1. Al4InAs3Sb2 in Cm: LAK (remark: doubtful: it includes the strain energy of another functional's geometry) alloy formation enthalpy from the Cm parent compounds In5As3Sb2 and Al5As3Sb2 7.807 meV atom⁻¹